First-principles data

Within r²SCAN, Nb2LaO6 (110) (C2/m) (7.3 Å thick layer) is found to have a CBM depth below vacuum of 3.16 eV.